Calculated properties

Q: What does ωB97M-V//ωB97X-D3(BJ) give for the reactant complex of the gas-phase ligand exchange PtCl2(CO)2 + Ga(CH3)3 → Pt(CH3)Cl(CO)2 + Ga(CH3)2Cl (singlet) (remark: not checked against measurements)?
A: The enthalpy minus the summed enthalpies of the isolated reactants, all at 298 K is -35.3 kJ mol⁻¹.

Q: What does rev-vdW-DF2 give for the reaction SiH4* → SiH3* + H* on Si-terminated MnP-type RhSi(011) (axes b < a < c) precovered with 4.4 CH2CHCH2 per nm² (1.58 nm² surface supercell) (remark: the saddle has no imaginary mode on a rigid slab; the saddle is mainly another motion than the bond's breaking)?
A: The transition-state Si–H bond length for the bond being broken is 1.58 Å, the net Bader charge of the adsorbate at the transition state is 0.02 e and the zero-point energy contribution to the forward activation barrier is 0.02 eV.

Q: What does r2SCAN-D4/SMD//B3LYP-D4 give for water attack on the Si-O bond of Si(OH)2F-OH, assisted by H3PO4, in aqueous solution (3 additional explicit H₂O, etchant at 1 mol L⁻¹, associative reaction path) (remark: this method missed its lab check; the change with temperature is unreliable)?
A: The log₁₀(k_TST/s⁻¹) per bond (80 °C, [etchant] = 1 M) is 4.4 and the log₁₀(k_TST/s⁻¹) per bond (160 °C, [etchant] = 1 M) is 3.8.

Q: What does TASK on r2SCAN geometries give for Zn2SnO4 (P4122) with In on 3.12% of the Zn sites (7.7×10²⁰ cm⁻³) (periodic array of neutral dopants, site beside 6 O, at the undoped r2SCAN lattice, site symmetry 2, no spin-orbit coupling) (remark: the same calculation in HSE06 missed its lab check; another form is close in energy, and other methods may prefer it)?
A: The calculated doping-induced band gap change between the host-like band edges is -0.070 eV.

Q: What does B2GP-PLYP-D3(BJ)//ωB97X-D3(BJ) give for gaseous ScCl3(NMe3) (name: trichloro(trimethylamine)scandium) (remark: not checked against measurements)?
A: The ionisation energy (vertical) is 10.64 eV, the AIE (cation is a loosely bound fragment complex) is 9.34 eV, the EA_ad is 0.26 eV and the vertical electron detachment energy of the anion is 0.95 eV.

Task: estimate the HSE06 on r2SCAN geometries result for an O atom (bonded to 2 Ga and 1 Zn; 2.62 Å from the defect) at an O vacancy holding one H (charge -1; as H on metal; the missing O was bonded to 2 Ga and 2 Zn; nearest metals Ga at 1.8 Å, Zn at 2.1 Å, Zn at 2.1 Å, Ga at 2.4 Å and Ga at 3.3 Å) in Ga-Zn-O in the amorphous phase (Ga:Zn at. ratio 2:1) (remark: such values missed their lab check; a learned potential made the glass; metals trap two of the electrons; includes a lasting rearrangement of the glass).
Answer: ¹⁷O QCC (C_Q) 4.96 MHz

Task: estimate the r2SCAN+rVV10 result for the reaction O-H* + Si2Cl6 → O-Si(SiCl3)Cl2* + HCl (first ligand exchange; SiCl3 = trichlorosilyl) on a-HfO2 at a surface coverage of 6.7 OH/nm² (1.19 nm² surface cell) (remark: not checked against measurements; one patch of a glass that a learned potential made; other bonds change too).
Answer: final-state energy with the by-product desorbed, referenced to the isolated reactants -0.91 eV, E(adsorbed products before desorption) − E(separated reactants) -1.15 eV and energy required to desorb the gaseous product 0.24 eV

Q: What does transition-state theory on HSE06-D3(BJ)//r2SCAN+rVV10 give for the reaction Si-H* + Ta(OEt)5 → Si-Ta(OEt)4* + EtOH (ligand exchange on a hydrogen-ended surface) on hydrogen-passivated Si(100)-2×1 surface with one H bonded to each dimer Si atom (1.18 nm² surface cell) (remark: not checked against measurements; crowded by its periodic images)?
A: The log10 k for the surface reaction of the adsorbed reactant (k in s⁻¹, 100 °C) is -0.4, the log10 k for the surface reaction of the adsorbed reactant (k in s⁻¹, 200 °C) is 2.5, the log10 k for the surface reaction of the adsorbed reactant (k in s⁻¹, 300 °C) is 4.3 and the log10 k for the surface reaction of the adsorbed reactant (k in s⁻¹, 400 °C) is 5.6.

Task: estimate the r2SCAN+rVV10 result for the reaction Si2Cl6 → SiCl3* + SiCl3* (dissociative adsorption; SiCl3 = trichlorosilyl) on bare Cu2O(111) (1.24 nm² surface cell) (remark: other bonds change too; charges from the smooth valence density).
Answer: total Bader charge of the atoms that came from the gas (after the step, with any gaseous product gone) 0.74 e

Task: estimate the PBE0-D3(BJ)//ωB97X-D3(BJ) result for the gas-phase ion-pair formation e⁻ + TaCl4(NMe2) → TaCl4⁻ + NMe2⁺ (rearranged) + e⁻ (remark: not checked against measurements; a ground state's spin is unsure).
Answer: thermochemical threshold at 0 K 7.26 eV

Q: What does LAK on r2SCAN geometries give for an In atom (bonded to 5 O; 2.78 Å from the defect) at interstitial H (charge +1; as a hydroxyl; nearest metals Zn at 2.4 Å, Zn at 2.6 Å, Ga at 2.6 Å, In at 2.8 Å and Ga at 2.8 Å) in non-crystalline In–Ga–Zn oxide with [In]:[Ga]:[Zn] = 1:1:2 (remark: such values missed their lab check, which had only other elements; a learned potential made the glass)?
A: The C_Q(¹¹⁵In) is -199 MHz.

Q: What does ωB97M-V/SMD//B3LYP-D4 give for W–O bond cleavage in WO2(OH)-OWO2OH (a cluster model of WO3) by F⁻ in aqueous solution (3 additional explicit waters, etchant concentration 1 mol/L, via initial coordination of the entering group to the metal) (remark: this method missed its lab check; rough, as its top isn't a saddle; the metal has fewer neighbors than in many solids, so may react far more easily than its film; the metal may hold too few waters; ωB97M-V's barriers on metals are below measured ones; forms with a further bridge, which can be much lower, were left out)?
A: The in vacuo electronic energy contribution to the free energy of activation at 25 °C is 70.7 kJ mol⁻¹, the ΔΔG‡_solv (continuum model, 25 °C) is -30.9 kJ mol⁻¹, the ZPE correction to the activation free energy at 25 °C is -8.1 kJ mol⁻¹, the thermal enthalpy term ΔH‡_therm of the Gibbs energy of activation at 25 °C is -0.6 kJ mol⁻¹ and the −TΔS contribution to ΔG‡ at 25 °C is 2.1 kJ mol⁻¹.

Q: What does rev-vdW-DF2 give for CH3O* on I-precovered Mo(321), 5.4 I nm⁻² (1.11 nm² surface supercell) (remark: this method missed its lab check on clean surfaces)?
A: The energy of formation from CH4(g), H2O(g) and H2(g) is -0.07 eV and the weakening of adsorption relative to the clean surface (positive if weaker) is 0.76 eV.

Task: estimate the rev-vdW-DF2 on r2SCAN+rVV10 geometries result for the reaction Ge-S + H2 → Ge-H + H-S of one molecule with one Ge-S bond in non-crystalline GeS2 (one site chosen for a low-lying TS, d(Ge–S) = 2.25 Å, ∠Ge–S–Ge = 104°, 4 S on the attacked Ge, 2 Ge on the leaving S) (remark: the same calculation in r2SCAN+rVV10 missed its lab check on reaction energies; a learned potential made the glass; other bonds change too; includes a lasting rearrangement of the glass).
Answer: overall reaction energy from the free gas molecule and guest-free glass to the product (negative if downhill) -0.05 eV

Q: What does r2SCAN+rVV10 give for the reaction As-Se + NH3 → As-NH2 + H-Se of one molecule with one As-Se bond in non-crystalline As2Se3 (one bond chosen as representative, 2.5 Å long, coordination 3 Se at the attacked As and 2 As at the leaving Se, angle at that Se 88°) (remark: this method missed its lab check on reaction energies; a learned potential made the glass; the attacked bond doesn't fully break)?
A: The overall reaction energy from the free gas molecule and guest-free glass to the product (negative if downhill) is 1.02 eV.

Task: estimate the HSE06 result for C_O-H complex near the a-Al2O3/a-InGa3Zn2O8 interface (in the amorphous InGa3Zn2O8, 5.9 Å away from interface 1) (remark: one site in one model; includes a wider rearrangement of the stack; an unsure charge correction; the passivant doesn't stay bonded at the defect; its depth differs with its charge; not checked against measurements).
Answer: binding energy with respect to atomic H (positive = exothermic binding) at EF = EV of amorphous InGa3Zn2O8 5.22 eV, binding energy of H relative to a free H atom (positive if bound), Fermi level at midgap of amorphous InGa3Zn2O8 3.79 eV and energy required to remove the H atom to a free atom, with the Fermi level at the CBM of amorphous InGa3Zn2O8 2.36 eV

Task: estimate the rev-vdW-DF2 result for the band of the O-H stretch of weakly hydrogen-bonded OH bonded to two Zr (one mode per cell) at the reacting site after the step O-H* + HfCl4 → O-HfCl3* + HCl on OH-terminated monoclinic ZrO2(-111) (4.5 bridging OH nm⁻²) (1.3 nm² supercell) (remark: not checked against measurements; the product may have lower forms).
Answer: infrared band strength per cell for out-of-plane polarisation 11 km/mol

Q: What does HSE06 give for the Cl(C)-Al(Si) associate in 4H-SiC (lowest formation energy configuration for each q) (remark: not checked against measurements)?
A: The lowest principal elastic dipole moment at charge +2 and EF = Ev (positive sign: defect expands the lattice) is 7.6 eV, the intermediate principal component of the defect elastic dipole in charge state +2, Fermi energy at the valence-band maximum, positive for a defect that expands the host is 23.4 eV and the largest elastic dipole eigenvalue at charge +2, Fermi energy at the valence-band maximum (positive if the lattice expands) is 23.4 eV.

Task: estimate the harmonic transition-state theory on r2SCAN+rVV10//rev-vdW-DF2 result for the reaction HCl* + O* → OH* + Cl* on Ru(0001) precovered with 9.8 O per nm² (1.02 nm² cell) (remark: the same calculation in rev-vdW-DF2 missed its lab check on clean surfaces' barriers).
Answer: log10 of the forward reaction rate per site in s⁻¹ at unit coverages and 200 °C 12.2, log10 of the forward reaction rate per site in s⁻¹ at unit coverages and 300 °C 12.3, log10 of the forward reaction rate per site in s⁻¹ at unit coverages and 400 °C 12.4 and log10(k_rev/s⁻¹) at 300 °C, per site at unit coverages 5.4

Q: What does HSE06 give for defect complex V_O + 2 H near the heterointerface of an amorphous ZrO2 film on amorphous Al2O3 (in the amorphous Al2O3, 0.1 Å away from interface 1) (remark: one site in one model; the defect moves or rebonds away from this site; a lower structure may be missing; the passivant doesn't stay bonded at the defect; its depth differs with its charge; not checked against measurements)?
A: The passivation reaction energy referenced to H2 molecules, with the Fermi level at mid-gap of amorphous ZrO2 (negative = exothermic) is -0.48 eV.

Q: What does optB88-vdW//rev-vdW-DF2 give for atomic H adsorbed on Ni/Si-terminated NiSi(111) precovered with 1.3 iPr-amd per nm² (1.54 nm² cell, iPr-amd: N,N'-diisopropylacetamidinate) (remark: the same calculation in rev-vdW-DF2 missed its lab check on clean surfaces)?
A: The formation energy referenced to gas-phase H2 is -0.58 eV.

Q: What does RPBE//rev-vdW-DF2 give for the reaction Si3H8* → SiH3SiHSiH3* + H* on Co/Si-terminated CoSi(100) precovered with 4.3 PF3 per nm² (1.17 nm² cell) (remark: further bonds break past the saddle)?
A: The activation barrier relative to the adsorbed reactant is 1.89 eV and the apparent activation energy relative to the gas-phase reactant is 1.97 eV.

Q: What does PBEsol give for the band of the O-H stretch of weakly hydrogen-bonded OH bonded to Si (the higher in wavenumber of 2 such; 2 modes per cell) at the reacting site before the step Zr-O-H* + HfCl4 → Zr-O-HfCl3* + HCl (earlier: ZrCl4 binds at O-H and loses Cl as HCl, then H2O replaces the grafted group's Cl with OH, releasing HCl (three times)) on OH-terminated α-cristobalite SiO2(101) with 4.9 single Si-OH groups per nm² (1.6 nm² supercell)?
A: The mean internuclear distance r of the bonds taking part in the stretch is 0.978 Å.

Task: estimate the HSE06 result for Ni on La's site in hexagonal La2O3 in P-3m1 (net spin 5 μB at charge +2 and 4 μB at charge +1) (remark: the same atoms are lower as another defect; the spin is unsure; from an extrapolated curve; such values missed their lab check).
Answer: relaxation energy in charge state +2, from the equilibrium geometry of charge state +1 1.03 eV

Q: What does TASK on r2SCAN geometries give for GaAs (F-43m) with P on 6.25% of the As sites (1.4×10²¹ cm⁻³) (periodic array of neutral dopants, at the undoped r2SCAN lattice, no spin-orbit coupling) (remark: not checked against measurements)?
A: The relative conduction band velocity at EF assuming one electron per dopant (doped over undoped, with the dopant-array band-folding correction) is 0.99, the fraction of spectral weight remaining in the unfolded conduction band at the one-electron-per-dopant filling level is 99 %, the P character of the CB (at EF for 1 e⁻ per dopant) is 3.3 % and the site-projected conduction-band weight (replaced atom, before doping, at the level reached with one electron per dopant) is 2.4 %.

Q: What does PBEsol give for (Sr, Hf) co-substituted perovskite BaTiO3 (2 Sr on Ba sites and 2 Hf on Ti sites per 8 formula units) (one SQS model, zero stress, Cm phase, pseudocubic setting a ≤ b ≤ c, monodomain state at 0 K, mechanically clamped) (remark: the same calculation in r2SCAN+rVV10 missed its lab check; the cell is polar, so this may be a frozen ferroelectric's response)?
A: The average static dielectric constant is 48.8, the εa(0) is 57.0, the zero-frequency dielectric constant for E ∥ b is 57.0 and the static dielectric constant along c is 32.4.

Q: What does r2SCAN give for AlAs in F-43m (in tension along [210], other stresses relaxed)?
A: The true axial stress σt under 1% tensile strain is 1.03 GPa, the true axial stress σt under 2.5% tensile strain is 2.54 GPa, the true axial stress σt under 5% tensile strain is 5.04 GPa, the true axial stress σt under 7.5% tensile strain is 7.35 GPa, the true axial stress σt under 10% tensile strain is 9.56 GPa and the true axial stress σt under 12.5% tensile strain is 11.5 GPa.

Task: estimate the r2SCAN result for an O atom (bonded to 2 Ga and 1 Zn; 3.37 Å from the defect) at interstitial H (charge +1; as a hydroxyl; nearest metals Zn at 2.3 Å, Zn at 2.4 Å, Ga at 2.5 Å, Zn at 2.8 Å and Zn at 3.0 Å) in Ga-Zn-O in the amorphous phase (Ga:Zn at. ratio 1:2) (remark: not checked against measurements; a learned potential made the glass; without the cell's charged background, about 0.2 eV higher per unit of positive charge; with the core hole its sign may differ).
Answer: initial-state ΔBE(O 1s) vs. the O mean in the defect-free film 0.06 eV and initial-state contribution to the O 1s binding energy shift, referenced to the same atom with no defect present 0.03 eV

Task: estimate the r2SCAN result for the H(i)-Si(Ga) associate in cubic GaP (charge 0, C3v symmetry, atom: the defect's H, with 1 Si as neighbours).
Answer: on-site force constant along the stiffest axis (all other atoms fixed) 12.1 eV/Å², middle eigenvalue of the on-site force-constant matrix with all other atoms held fixed 3.35 eV/Å², smallest eigenvalue of the on-site force-constant matrix with all other atoms held fixed 3.35 eV/Å² and H − D isotopic difference in harmonic zero-point vibrational energy (ZPVE) 67 meV

Task: estimate the r2SCAN+rVV10 result for Si0.5Ge0.5(100)-(2×1), with one H on each dimer atom, after adsorbing 19.6 O per nm² (1.23 nm² cell) (remark: a rebuilt layer, which a real surface needn't reach; from a provisional projection; one random arrangement of the alloy).
Answer: mean ICOHP of the intact back bonds to Ge, Si before the modification (surface Ge bonded to 1 O of the added atoms) -5.18 eV and mean ICOHP of the intact back bonds to Ge, Si after the modification (surface Ge bonded to 1 O of the added atoms) -5.32 eV

Q: What does HSE06 on r2SCAN+rVV10 geometries give for AbA BcB-stacked Janus bilayer WSSe (S-W-Se/Se-W-S) (1 GPa out-of-plane compression, bottom-to-top site notation, anions capitalized) (remark: not checked against measurements)?
A: The calculated Eg is 1.96 eV.

Q: What does rev-vdW-DF2 give for the Cl adatom on O-precovered, Si-terminated Mo3Si(110) (11.8 O/nm²) (1.35 nm² surface supercell) (remark: the surface itself rearranges; the layer has a lower arrangement that the search missed)?
A: The d_min(Cl–Si), adsorbate Cl to surface Si is 2.03 Å.